DFT results

At the PBEsol level, the (11-20) surface of FeCo2 in P-3m1 (4.9 Å film) shows a net magnetic moment of 2.08 μB per atom.
At the SevenNet-l3i5 (machine-learned potential) level, Au₂InGa₂ in P6₃/mmc, #194 shows a formation energy of -0.25 eV per atom.
According to LDA, a neutral Ga vacancy (next to 4 N) in Ga₃AlN₃As in P3m1, #156 (32 atoms/cell) has a density of states within about 0.4 eV of the Fermi level of 0.097 states/eV per atom.
According to WC, AuYS₂ in P3m1, #156 has a volume of 23.6 Å³ per atom.
At the TPSS level, a (010) slab of Pb₂SnS₃ in P2₁/m, #11 (film 4.2 angstroms in thickness) shows an electron affinity of 3.06 eV.
According to PBE, CsRbPdBiAs in Amm2 has a volume of 37.6 Å³ per atom.
At the PBE level, Zr₄CN₃ in Pmmm, #47 shows a lattice constant a of 3.274 Å, a lattice constant b of 4.614 Å and a lattice constant c of 6.549 Å.
According to PBE, the (010) surface of Nb2SC in Imm2 (9.5 Å film) has a mean distance to the nearest neighbour of 2.278 Å, a distance between the film's outermost nuclei of 8.231 Å and a shortest distance between two atoms of 2.121 Å.
At the LDA level, wurtzite SiGe (remark: doubtful: it includes the strain energy of another functional's geometry) shows a formation energy of 0.03 eV per atom.
At the PBEsol level, a (010) slab of ZrTiSi₂ in Pmc2₁, #26 (film 15.5 angstroms in thickness) shows a work function of 3.51 eV.
According to PBE+D3(BJ), neutral antisite Se on the S sublattice in NbWSSe₃ in P3m1, #156 (24 atoms/cell) has a density of states within about 0.4 eV of the Fermi level of 0.389 states/eV per atom.
At the PBEsol level, a (11-20) slab of AlBN₂ in P3m1, #156 (film 5.7 angstroms in thickness) shows an ionization potential of 5.15 eV.
At the PBEsol level, a (110) slab of InAlN₂ in I-42d, #122 (film 8.3 angstroms in thickness) shows an ionization potential of 5.29 eV.
At the PBEsol level, HfTaCN in R3m, #160 shows a density of states within about 0.4 eV of the Fermi level of 0.286 states/eV per atom.
According to LDA, a neutral Se vacancy (6-fold site) in Bi₂Se in P-3m1, #164 (36 atoms/cell) (remark: doubtful) has a density of states within about 0.4 eV of the Fermi level of 0.433 states/eV per atom.
At the LDA level, Sn₂GeSeTe₂ in P3m1, #156 (remark: doubtful: it includes the strain energy of another functional's geometry) shows a formation energy of -0.22 eV per atom.
At the PBE level, Cu₃BrI₂ in Imm2, #44 shows a lattice constant a of 4.233 Å, a lattice constant b of 12.67 Å, a lattice constant c of 5.938 Å, a density of 5.466 g/cm³, a mean distance to the nearest neighbour of 2.551 Å and a shortest distance between two atoms of 2.517 Å.
At the PBE+D3(BJ) level, a 2D form of Sb₄SeS₅ in Cm, #8 (1 monolayer) shows a mean distance to the nearest neighbour of 2.689 Å, a height between the outermost atoms of 6.661 Å, a lattice constant a of 3.890 Å and a lattice constant b of 6.748 Å.
According to PET-OMAD-S (machine-learned potential), the (110) surface of LaSb2 in Cmce (9.0 Å film) has a surface energy of 0.70 J/m².
At the revPBE level, w-BN shows a calculated band gap of 5.27 eV. Measurements on BN (adamantine) find a band gap of 6.5 eV (300 K).
At the PBEsol level, HfMoN₂ in Pnnm, #58 shows a density of states within about 0.2 eV of the Fermi level of 0.424 states/eV per atom.
According to LDA, a 2D form of InS in P6₃/mmc, #194 (1 monolayer) has a cleavage energy of 0.18 J/m².
According to HSE06@PBE, a neutral S vacancy (3-fold site) in Sr₂SnS₄ in Ama2, #40 (28 atoms/cell) has a calculated widest gap near the Fermi level of 2.912 eV and a calculated gap between filled and empty levels of 2.912 eV.
At the PBEsol level, a N-on-O substitution (site 2 of 2) in Sc₂ZnSnO₆ in R3, #146 (8.33% N doping) shows a lattice constant a of 5.340 Å, a lattice constant c of 14.26 Å, a mean distance from the doped site to its 4 nearest neighbours of 2.169 Å and a change in volume per atom of 0.819 %.
According to rev-vdW-DF2, a sheet of PbSnO2 in P21/m (1 layer) has a mean distance to the nearest neighbour of 2.219 Å, a height between the outermost atoms of 2.485 Å, a lattice constant a of 4.111 Å and a lattice constant b of 7.360 Å.
According to PBE, the (001) surface of Pd2Ni3 in C2/m (16.4 Å film) has a mean distance to the nearest neighbour of 2.509 Å, a distance between the film's outermost nuclei of 14.83 Å and a shortest distance between two atoms of 2.435 Å.
At the PBEsol level, a Cd-on-Al substitution (next to 2 As and 2 Sb) in Ga₃Al₃As₂Sb₄ in P1, #1 (1 out of 6) shows a substitution energy of 0.62 eV.
According to PBE+D3, a sheet of Sn2S3Se in Cm (2 layers) has a calculated smallest direct gap of 1.054 eV.
According to LDA, a (111) slab of cuprite Cu₂O (film 5.0 angstroms in thickness) (remark: doubtful: it includes the strain energy of another functional's geometry) has a surface energy of 1.13 J/m².
According to PET-OMAD-S (machine-learned potential), Nb₅VAs₂ in P-4m2, #115 has a bulk modulus of 169 GPa.
At the PBE level, the (10-10) surface of WN in P63mc (10.1 Å film) shows a surface energy of 1.04 J/m².
According to r2SCAN, LuLa in P-6m2 has a density of states within about 0.2 eV of the Fermi level of 1.727 states/eV per atom and a mean Fermi velocity of 2.787 10⁵ m/s.